| Crystal | Space group | Functional | Result |
|---|---|---|---|
| monoclinic SrRh$_3$P$_3$ | C2/m, No. 12 | r2SCAN | Im ε$_{inter}$ at ħω = 3 eV 11; Im ε$_{inter}$ at ħω = 5 eV 5.8 |
| monoclinic KAuS$_3$ | C2/c, No. 15 | r²SCAN+rVV10 | energy above the ground-state hull 52 meV atom⁻¹; energy of cohesion 3.30 eV/atom; density 4.30 g/cm³; formation energy E$_f$ calculated with spin–orbit coupling (SOC) -0.499 eV/atom |
| tetragonal CuInV$_4$S$_8$ | I$\bar{4}$m2, No. 119 | r2SCAN | principal component of the electric field gradient at the copper site 1.15 ×10²¹ V/m²; EFG asymmetry parameter η at the Cu site 0.00; absolute value of eQV_zz/h at the copper nucleus 6.10 MHz; frequency of the uppermost Cu NQR line 3.05 MHz; principal component of the electric field gradient at the indium site 1.81 ×10²¹ V/m²; EFG asymmetry parameter η at the In site 0.00 |
| rhombohedral AgCuF$_6$ | R$\bar{3}$, No. 148 | r2SCAN | first-order pressure coefficient of the electronic gap 29.4 meV/GPa; calculated volumetric deformation potential of the energy gap -0.81 eV; calculated a$_V$ (lowest direct gap) -0.28 eV; volume scaling exponent of the magnetic moment -0.61; bulk modulus 27.7 GPa |